| Formula | Space group | System | Functional | Remark | Result |
|---|---|---|---|---|---|
| clean c-TaN(100) with a distorted structure | - | surface Ta atom (bonded to 5 N, and to Cl of the adsorbate; 0.6 Å below the adsorbate-free surface's top heavy atom; one of 4 alike) beside reacted SiCl4 (split into Si (on N) and 4 × Cl (on Ta)), θ = 0.65 nm⁻² | r2SCAN ΔSCF on r2SCAN+rVV10 geometries | its lab check passed, but had no case like this; the thin slab distorts; the surface is metastable, as it has a lower form; the slab is probably too thin, so it may be 0.4 eV off; other products may be lower | Ta 4f7/2 core-level shift with respect to the substrate line -0.05 eV; Ta 4f7/2 initial-state shift vs. the substrate line -0.18 eV; final-state term of ΔEB(Ta 4f7/2) relative to the substrate peak 0.13 eV |
| gas-phase dissociative ionization e⁻ + 4-NCC6H4NH2 → C7H4N (SMILES N#Cc1cc[c]cc1) + NH2⁺ + 2 e⁻ | - | parent molecule: 4-aminobenzonitrile | CCSD(T)//ωB97X-D3(BJ) | - | Eth (thermochemical, 0 K) 15.62 eV |
| amorphous In-Ga oxide (In:Ga = 2:1) | - | O atom (bonded to 1 In and 2 Ga; to 2 In and 2 Ga without the defect; 3.91 Å from the defect) at interstitial H (charge -1; as H on metal; nearest metals In at 1.9 Å, In at 1.9 Å, Ga at 2.5 Å, Ga at 2.6 Å and In at 3.2 Å) | HSE06 on r2SCAN geometries | such values missed their lab check; a learned potential made the glass; usually not the lowest form at this charge; includes a lasting rearrangement of the glass | C_Q(¹⁷O) 3.88 MHz |
| non-crystalline Ga-Zn oxide of metal composition Ga:Zn = 1:2 | - | Zn atom (neighbours O at 1.92, 1.94, 2.01 and 2.02 Å; nearest metal Zn at 2.74 Å), melt-quench model no. 1, without defects | HSE06 ΔSCF on r2SCAN geometries | not checked against measurements; a learned potential made the glass | Zn 2p core-level binding energy shift relative to the Zn average in the defect-free film 0.35 eV |
| TiHNF(a) → TiHF(a) + N(a) step on the TiN(100) slab with a terminating layer of N and Ti atoms | - | - | optB88-vdW//rev-vdW-DF2 | this method puts whole depositions too far uphill | reaction energy E_rxn, non-interacting separate adsorbates 2.87 eV |
| gas-phase electron-impact dissociative ionization e + TaHCl3 → TaCl3⁺ + H + 2e | - | - | r2SCAN-D4//ωB97X-D3(BJ) | not checked against measurements | Eth (thermochemical, 0 K) 10.29 eV |
| gaseous GeF2(NH2)⁺ | - | singlet, cation of: amidodifluorogermanium | ωB97X-D3(BJ) | - | r(Ge-F) (center to ligand) 1.665 Å; r(Ge-N) 1.714 Å; F–Ge–F angle 115 deg; F-Ge-N bond angle 123 deg |
| dipalladium silicide | P-62m | oxygen trapped by the silicon vacancy, the lowest of the inequivalent Si sites, O next to 1 Si, host Si displaced off the lattice sites, including the vacancy's formation, O taken from H2O with release of H2, removed Si referred to the pure element | PBEsol on rescaled r2SCAN geometries | not checked against measurements | energy of solution ΔE_sol (ZPE not included) 4.66 eV; solution energy E_sol with r²SCAN ZPE 4.42 eV |
| elemental silicon | - | Cu interstitial defect neighboring a Zn substitutional, charge +1, spin 1, about C3v symmetry, nucleus: Si with 4 Si at 2.36 to 2.37 Å, 3.79 Å from the atom with the most spin, mean of 6 alike | PBEsol on HSE06 geometries | the ground state is unsure; probably depends on the cell's size; the isotropic part lacks core polarization | isotropic hyperfine constant a(²⁹Si) -3.78 MHz; axial spin-dipolar term b of the ²⁹Si A-tensor (A∥ = a_iso + 2b) -1.73 MHz |
| Sn-doped GaN (P63mc, 2.78% of Ga sites substituted, 1.2×10²¹ cm⁻³) | - | periodically doped with neutral impurities, r2SCAN cell parameters from before doping, excluding SOC | HSE06 on r2SCAN geometries | this method missed its lab check | Fermi level position above the VBM 4.236 eV; increase in the optical absorption threshold energy 1.236 eV; optical effective mass of electrons m*_opt 0.466 m0; unscreened free-carrier plasma energy 1.90 eV |
| gas-phase dissociative electron attachment e⁻ + ZnCl(NEtMe) → ZnCl⁻ + NEtMe | - | - | B2GP-PLYP-D3(BJ)//ωB97X-D3(BJ) | not checked against measurements | Eth (thermochemical, 0 K) 0.81 eV |
| gas-phase reaction ZrCp2Cl2 + HF → ZrCpFCl2 + CpH | - | - | CCSD(T)//PBE0-D3(BJ) | not checked against measurements | ΔrH(298 K) -5.4 kJ/mol |
| α-aluminum(III) oxide | R-3c | Ga incorporated on the Al sublattice, charge +1, spin 1/2, about C1 symmetry, nucleus: Al with 6 O at 1.84 to 1.96 Å, 1.93 Å from the atom with the most spin | DD-PBE0 on HSE06 geometries | the isotropic part lacks core polarization | isotropic ²⁷Al HFCC -13.9 MHz; axial part b of the aluminum-27 hyperfine interaction (A∥ = A_iso + 2b) 0.87 MHz |
| clean (110) surface of tungsten | - | reaction [C7H5O]* + Hf(NMe2)4 → NMe2* + [C7H5O]Hf(NMe2)3* (Hf(NMe2)4 = tetrakis(dimethylamido)hafnium) at a full inhibitor layer of benzaldehyde (bound by benzaldehyde → C7H5O* + ½ H2; 2.0 per nm²), 1.48 nm² supercell | optB88-vdW//r2SCAN+rVV10 | not checked against measurements | reaction energy to the adsorbed products, relative to the separated reactants -1.19 eV |
| α-cristobalite SiO2(101) with 4.9 single silanols per nm² | - | O atom (in C10H18HfNO; bonded to C and Hf; accepting an H bond from O) of the adsorbed product of the step O-Hf(C5H5)(NMe2)2* + iPrOH → O-Hf(C5H5)(NMe2)(OiPr)* + HNMe2 (earlier: HfCp(NMe2)3 binds at O-H and loses NMe2 as HNMe2), coverage 0.61 per nm² | r2SCAN on r2SCAN+rVV10 geometries | the product may have lower forms | Bader atomic charge q(O) in the electronic ground state -1.21 e; Bader atomic charge q(O) in the core-hole final state, hole charge counted -0.71 e; extra electrons in the adsorbate's Bader volumes with the core hole relative to the ground state (overestimate of charge transfer) 0.13 |
| H2O2-mediated cleavage of the Zr–N bond in aqueous solution (O–O bond preserved, oxidised zirconium nitride surface modelled as a ZrF3-NHZr(OH)3 cluster) | - | microsolvated by 3 additional H2O, etchant at 1 M, associative route (new group binds the metal first), not the lowest identified | ωB97M-V/C-PCM//B3LYP-D4 | this method missed its lab check; the metal has fewer neighbors than in many solids, so may react far more easily than its film; the metal may hold too few waters; ωB97M-V's barriers on metals are below measured ones; forms with a further bridge, which can be much lower, were left out | maximum Gibbs energy rise from the reactants or any minimum to a later transition state at 25 °C 66.3 kJ/mol |
| elemental ruthenium | P63/mmc | substitutional Ti on the Ru site at the maximum of the generalized stacking fault energy (GSFE) curve for 1/3[-12-10] slip on the (10-10) plane | RPBE on r2SCAN geometries | not checked against measurements; the reference site may not be converged | ΔE_seg (site adjacent to the fault plane, nearest position, negative = segregation favored) -0.431 eV |
| RhCl(PF3)2_ads + BH2_ads → Rh(PF3)2_ads + BH2Cl_ads over Rh(111) | - | - | harmonic transition-state theory on optB88-vdW//rev-vdW-DF2 | the same calculation in rev-vdW-DF2 missed its lab check on barriers; further bonds break past the saddle | log10 k_fwd (s⁻¹ per site, unit coverages) at 200 °C 7.7; log10 k_fwd (s⁻¹ per site, unit coverages) at 300 °C 8.6; log10 k_fwd (s⁻¹ per site, unit coverages) at 400 °C 9.2; log10 kb (s⁻¹ per site, unit coverages) at 300 °C 11.4 |
| SiBrN(CH3)2* → SiN(CH3)2* + Br* on the Si-terminated (10-11) surface of hexagonal MoSi2 | - | - | rev-vdW-DF2 | - | Si–Br distance in the transition state, breaking bond 2.48 Å; TS imaginary mode frequency with a frozen slab (absolute value) 20 cm⁻¹; q_Bader(ads) at the TS -0.25 e; ZPE correction to Ea,fwd -0.03 eV |
| 4H-SiC (P63mc) at a substitutional Sb doping level of 3.8×10²⁰/cm³ (0.781% of Si lattice sites) | - | dopants: neutral and periodic, site: hexagonal, neighbors: 4 C, lattice: undoped r2SCAN, site symmetry: 3m, SOC: off | TASK on r2SCAN geometries | the same calculation in HSE06 missed its lab check; another form is close in energy, and other methods may prefer it | m*_opt ∥ c (undoped host, rigid bands, same n) 0.404 m0; optical effective mass for E ⊥ c (pure host, rigid bands, equal electron count) 0.384 m0 |
| Ga dangling bond (backed by three As) with added H near the interface of HfO2 on GaAs(110) | - | d = 0.9 Å into GaAs, measured from interface 1 (HfO2 on the upper (110) face of GaAs) | hybrid DFT (HSE06) | one site in one model; a lower structure may be missing; not checked against measurements | binding energy (positive if bound) relative to interstitial H 6.4 Å into the GaAs (Fermi level at the VBM of GaAs) 0.62 eV; binding energy (positive if bound) relative to interstitial H 6.4 Å into the GaAs (Fermi level at mid-gap of GaAs) 1.87 eV; binding energy (positive if bound) relative to interstitial H 6.4 Å into the GaAs (Fermi level at the CBM of GaAs) 1.72 eV |
| Si(OH)F2–F molecule in an aqueous medium | - | before reaction begins at the bond denoted by the dash | ωB97M-V/SMD//B3LYP-D4 | - | Wiberg bond index (WBI) for the Si-F bond to the departing group 0.66; intrinsic atomic orbital partial charge on the central silicon atom 2.16 e; IAO-derived partial atomic charge on the F being displaced -0.57 e; HOMO energy -13.021 eV; LUMO energy (may be a diffuse state) 0.587 eV |
| N2 adsorbed on Mo(110) with an O precoverage of 10.7 nm⁻² | - | surface cell area 1.12 nm² | rev-vdW-DF2 | the layer has a lower arrangement that the search missed | shortest adsorbate-to-substrate N–Mo bond distance 2.12 Å; d_N–N of the adsorbed species 1.12 Å |
| 2H-tungsten(IV) selenide | - | vacancy on the W sublattice neighboring O incorporated on the Se sublattice, 2H polytype, lattice fixed to experiment, defect charge 0, point group Cs | DFT (PBEsol) | the ground state's spin is unsure | average distance between the defect O atom and 2 neighboring W atoms 1.952 Å |